Compound  System  Theory  Remark  Result
Cl-covered Si(001)-2×1  reaction GeH2(g) + Cl* → GeH2Cl* (insertion in a surface bond) at a surface Si atom, 2.36 nm² cell  r2SCAN+rVV10  -  ΔZPE‡ (transition state minus adsorbed state) 0.00 eV; ZPE correction to the transition state energy, referenced to the separated reactants 0.10 eV; zero-point energy correction to the adsorption energy before reaction 0.10 eV; ZPE(product) − ZPE(separated reactants) 0.15 eV
amorphous SiO2 with 4.1 F per nm²  ligand transfer F* + SiCl4 → Cl* + SiFCl3, which hands Cl to a top Si atom (originally bonded to 3 O and 1 F), 1.45 nm² cell  r2SCAN+rVV10  one patch of a glass that a learned potential made  zero-point energy correction to the activation barrier, relative to the adsorbed state -0.02 eV; ZPE correction to the transition-state energy (vs. separated reactants) 0.00 eV; zero-point correction to the adsorption energy before reaction 0.02 eV; zero-point energy correction to the reaction energy, from separated reactants to separated products 0.00 eV
NH2/NH-terminated β-Si3N4(0001) (6.0 NH2 nm⁻², 6.0 NH nm⁻²)  reaction N-H* + SiMe3Cl → N-SiMe3* + HCl (first ligand exchange), 1.50 nm² cell  r2SCAN+rVV10  -  ΔZPE‡ (transition state minus adsorbed state) -0.07 eV; ZPE correction to the transition state energy, referenced to the separated reactants -0.03 eV; zero-point energy correction to the adsorption energy before reaction 0.03 eV; zero-point energy correction to the reaction energy from the separated reactants to the separated products -0.10 eV
2×1 reconstruction of the clean Ge(001) surface  reaction PH3(g) → PH2* + H* (dissociative adsorption; PH2 goes to the Si atom and H to the Ge atom) at the two atoms of one dimer (bare Ge and bare Si), 2.56 nm² cell  r2SCAN+rVV10  -  ΔZPE‡ (transition state minus adsorbed state) -0.11 eV; ZPE correction to the transition state energy, referenced to the separated reactants -0.01 eV; zero-point energy correction to the adsorption energy before reaction 0.10 eV; ZPE(product) − ZPE(separated reactants) 0.05 eV
otherwise H-covered 4H-SiC(000-1) with bilayer steps  reaction C2H2(g) → C2H2* (addition to dangling bonds; one C atom bonds to the bare site) at a bare Si atom at a step's edge, a neighbouring Si bears H, 2.62 nm² cell  r2SCAN+rVV10  -  ΔZPE‡ (transition state minus adsorbed state) -0.02 eV; ZPE correction to the transition state energy, referenced to the separated reactants 0.00 eV; zero-point energy correction to the adsorption energy before reaction 0.02 eV; ZPE(product) − ZPE(separated reactants) 0.07 eV
Ge(100)-(2×1), with one Cl on each dimer atom  etch step (*Ge)2GeCl2 + HCl(g) → (*Ge)GeCl3 + *GeH (HCl breaking the Ge-Ge back bond; once the site has reacted with 1 Cl2), 1.28 nm² cell  r2SCAN+rVV10  includes the strain of a crowded layer  zero-point energy correction to the activation barrier, relative to the adsorbed state -0.02 eV; ZPE correction to the transition-state energy (vs. separated reactants) 0.01 eV; zero-point correction to the adsorption energy before reaction 0.03 eV; ZPVE correction to ΔE_rxn (product relative to separated reactants) 0.06 eV